formula	symmetry	case	functional	WF [eV]
(100) VMo$_{5}$ surface	Cmmm, no. 65	8.8 Å thick	vdW-DF3-opt2	4.82